Task: estimate the ωB97M-V//r2SCAN+rVV10 result for the etch step (*O)Si(CH3)3 + HF(g) + MeOH(g) → (*O)SiF(CH3)2 + CH3OH(g) + CH4(g) (HF replacing CH3, with MeOH as the proton's relay) on α-cristobalite SiO2(101) with 2.4 -OSi(CH3)3 nm⁻² and 2.4 OH nm⁻² (1.63 nm² surface cell) (remark: not checked against measurements).
Answer: co-adsorption energy of both molecules before reaction (negative if bound) -1.24 eV, reaction energy (from the separated reactants to the separated products) -1.75 eV, reaction energy (from the separated reactants to the separated products, at the best site found) -1.92 eV and reaction energy (from the separated reactants to the adsorbed products, before desorption) -2.69 eV